Simulation summary

2H-MoTe₂, potassium-on-molybdenum substitution
functional: r2SCAN+rVV10
nearest-neighbour K–Te distance, charge state -2: 3.00 Å
K dopant offset from the lattice site at q = -2: 0.06 Å

Mo((CH₃)₃CN)2(N(CH₃)₂)2* → Mo((CH₃)₃CN)(N(CH₃)₂)2* + (CH₃)₃CN* on Mo(321) at an O precoverage of 7.8 nm⁻², in-plane cell area 1.67 nm²
functional: rev-vdW-DF2
remark: this method missed its lab check on clean surfaces' barriers; the clean surface's value is doubtful
ETS(covered) − ETS(clean), both relative to the gas phase: 2.36 eV